Computed values

| formula | case | method | remark | closest bonding distance of adsorbate Cl to surface Y [Å] | closest bonding distance of adsorbate Al to surface O [Å] | largest change in aluminum-chlorine bond length on adsorption [Å] | largest change in aluminum-carbon bond length on adsorption [Å] |
|---|---|---|---|---|---|---|---|
| AlMe2Cl adsorbed on fluorinated bixbyite Y2O3(111), with 9.3 F per nm² | coverage 0.52 per nm², intact | r²SCAN+rVV10 | one of several forms of this termination | 2.80 | 1.80 | 0.150 | 0.030 |